Computed values

- spinel ZnGa$_{2}$O$_{4}$ (space group Fd$\bar{3}$m), Va$_{O}^{0}$ defect: DFT-r2SCAN change of the net moment by a vacancy 0.00 μB
- tetragonal Bi2 Ni9 Sn2 (space group I4mm): DFT-r2SCAN (remark: the magnetic order is undecided) largest atomic moment 0.14 μB, magnetisation 0.01 T, size of the spin polarisation at Fermi level 5 %, lead of parallel spins over the best other order 0.4 meV per magnetic atom
- Si: silicon with 2 B and 1 N added, and 2 Si removed, in charge state −1, structure 6d9e40: PBEsol energy from the start -0.36 eV
- threefold-coordinated oxygen vacancy adjacent to Ti and Mg in polar HfO$_{2}$ at Δμ(O) = −4 eV: DFT-HSE06 depth of the first electron 2.72 eV, correlation energy U 1.26 eV, binding energy 1.95 eV
- tetragonal BiOCl: DFT-HSE06 theoretical band gap 3.57 eV [experimental value: band gap = 3.2 eV (indirect)]
- tetragonal Cu2 Si2 Sr1 (space group I4/mmm): DFT-r2SCAN density 5.22 g/cm³, energy above competing phases 14 meV/atom, cohesive energy 4.16 eV/atom, states at Fermi level 0.31 per eV per atom
- isolated tin in 5-nm-thick HfO$_{2}$ atop 3-nm-thick SiO$_{2}$: DFT-HSE06 binding energy 0.000 eV
- Cu(111), 400 °C, 10000 Pa: PBE lowest exchange energy with the second layer 0.00 eV, barrier of O + H 1.13 eV, log10 of the cleaning time in seconds -3.57
- Sr3ScCrO6 (space group R-3c): DFT-r2SCAN largest atomic moment 2.35 μB, magnetisation 0.00 T, lead of parallel spins over the best other order -10 meV per magnetic atom
- monoclinic Ge2 N3 Na1 (space group Cc): DFT-HSE06 theoretical band gap 2.85 eV
- chalcopyrite BeSiN$_{2}$: DFT-r2SCAN net magnetic moment 0.00 μB per atom
- orthorhombic Nb1 O5 V1 (space group Pnma): DFT-HSE06 theoretical least direct gap 3.31 eV
- tetragonal Ag2 Si2 Sr1 (space group I4/mmm): DFT-PBE density 5.82 g/cm³, energy above competing phases -20 meV/atom, cohesive energy 3.46 eV/atom, states at Fermi level 0.30 per eV per atom [experimental value: density = 5.94 g/cm³ (ThCr2Si2 type, X-ray density, X-ray diffraction)]
- cubic Ca1 Po1 (space group F$\bar{4}$3m): DFT-HSE06 theoretical band gap 2.97 eV
- Y$_{2}$CdS$_{4}$ thiospinel: r2SCAN+rVV10 volume 25.1 Å³ per atom
- GaP (dopant: Mg, doping density: 10^16.9/cm³, growth: 800 °C at anion share 0.5): HSE (33% exact exchange) defect energies in mass action log10 of the holes per cm³ 16.88, supersaturation -0.315 eV